Task: estimate the r2SCAN+D3(BJ)-ATM result for SrS2O6 (space group R3).
Answer: hole effective mass m_h* harmonically averaged over directions 2.152 m_0